Compound  Case  Functional  Remark  Result
SiO2 (amorphous, dried, strained and exposed Si, free OH: 1.4/nm²)  N atom (bonded to H and 2 C) of intact adsorbed pyrrole, coverage 0.69 per nm²  r2SCAN+rVV10  one small patch, and a learned potential made the glass; the surface is metastable, as it has a lower form  bond distance R(N–H) 1.01 Å; shortest N–C bond length 1.32 Å; max. N-C bond distance 1.43 Å; perpendicular height above the outermost heavy atom of the adsorbate-free substrate 0.4 Å
β-Si3N4(0001) with 6.0 NH2 and 6.0 NH per nm²  surface N atom (bonded to H and Si, and to Ti of the adsorbate; accepting an H bond from N, donating an H bond to N; level with the adsorbate-free surface's top heavy atom) beside the adsorbed product of the step N-Ti(NMe2)3* + NH3 → N-Ti(NH2)(NMe2)2* + HNMe2 (earlier: Ti(NMe2)4 binds at N-H and loses NMe2 as HNMe2), coverage 0.67 per nm²  r2SCAN+rVV10  the product may have lower forms  bond distance R(N–H) 1.02 Å; bond distance R(N–Si) 1.72 Å; distance from surface N to the bonded Ti atom of the adsorbate 1.93 Å; H···A distance as acceptor A in N–H···A 2.35 Å; H-bond distance between its own H and the accepting N atom 2.04 Å
AlN(10-10) with coadsorbed NH2 and H, one on each first-layer Al and N atom, respectively  surface N atom (bonded to H and Al, and to Al of the adsorbate; accepting an H bond from N; 0.2 Å below the adsorbate-free surface's top heavy atom) beside the adsorbed product of the step N-H* + N-AlEt2* → (N)2AlEt* + C2H6 (earlier: AlEt3 monomer binds at N-H and loses Et as C2H6), coverage 1.08 per nm²  r2SCAN+rVV10  the product may have lower forms  bond distance R(N–H) 1.02 Å; bond distance R(N–Al) 1.85 Å; distance from surface N to the bonded Al atom of the adsorbate 1.91 Å; H···A distance as acceptor A in N–H···A 1.93 Å
monoclinic HfO2(-111) hydroxylated to 2.3 bridged and 2.3 terminal OH groups/nm²  N atom (bonded to H and 2 C) of intact adsorbed imidazole, coverage 0.76 per nm²  r2SCAN+rVV10  -  bond distance R(N–H) 1.01 Å; shortest N–C bond length 1.34 Å; max. N-C bond distance 1.38 Å; perpendicular height above the outermost heavy atom of the adsorbate-free substrate 2.4 Å
Ru(0001) with 1 ML of H in fcc sites  N atom (in C8H25N4Ti, which has no bond to the surface; bonded to H, 2 C and Ti) of reacted Ti(NMe2)4 (turned into C8H25N4Ti (with H from the slab, with no bond to the surface)), coverage 0.99 per nm²  r2SCAN+rVV10  other products may be lower  bond distance R(N–H) 1.04 Å; bond distance R(N–C) 1.48 Å; bond distance R(N–Ti) 2.17 Å; perpendicular height above the outermost heavy atom of the adsorbate-free substrate 3.5 Å